Computed values

KAg3ZrSe2S2 (Cmm2, no. 35) by r2SCAN meta-GGA -> calculated density 4.465 g/cc, average nearest-neighbor distance 2.570 angstrom, unit cell dimension a 8.384 angstrom, lattice constant b 9.558 angstrom, unit-cell edge length c 6.274 angstrom, average distance from Se to its 5 nearest neighbors 2.799 angstrom
W3MoS4Te4 (Cm, no. 8) by GLLB-SC -> calculated E_g 1.52 eV
CdSnZnO3 (P21/m, no. 11) by DFT (PBEsol) -> mean atomic volume 13.9 Å³ per atom
Sr3Ni4Sb4 (I-42m, no. 121), neutral nickel-site vacancy, 33-atom cell, from the pure elements by MACE-MPA-0 (machine-learned potential) -> formation energy 0.56 eV
Fe (R-3m), (0001) surface, 7.7 Å film by DFT-LDA (remark: doubtful: it includes the strain energy of another functional's geometry) -> surface energy 3.39 J/m2; vs observed: Fe (phase not stated): mean surface energy = 2.1 J/m² (generally measured just below melting point)
Mg2GeO4 (Imma, no. 74), bismuth incorporated on the germanium sublattice, 12.5% Bi by DD-RSH-CAM (remark: doubtful) -> calculated widest DOS gap near the Fermi level E_F 2.763 eV; vs observed: Mg2GeO4 (spinel, Fd-3m): optical gap = 5.1 eV (film, spectroscopic ellipsometry)
D03 Fe3Ga, lead incorporated on the gallium sublattice, 1 in 8 by r2SCAN meta-GGA -> unit cell dimension a 5.841 angstrom, mean distance between the dopant and its 8 nearest neighbours 2.629 angstrom, relative variation of the volume per atom 2.437 %
Nb6FeSn2 (P31m, no. 157) by r2SCAN meta-GGA -> unit cell dimension a 7.442 angstrom, unit-cell edge length c 3.414 angstrom
GaBP2 (P3m1, no. 156), neutral boron-on-gallium antisite defect (site 1 of 2), 32-atom cell by HSE06 hybrid DFT -> calculated widest DOS gap near the Fermi level E_F 1.124 eV, calculated gap between the highest occupied and lowest unoccupied levels 1.124 eV
(110)-oriented ScTe surface (P4/nmm, no. 129), 11.3 Å film by BEEF-vdW -> vacuum work function 3.71 eV
(001)-oriented Ta4In surface (I4/m, no. 87), 6.9 Å film by DFT (PBEsol) -> surface energy 2.52 J/m2
(110)-oriented CrN surface (I4/m, no. 87), 15.9 Å film by DFT-LDA -> calculated E_g 0.00 eV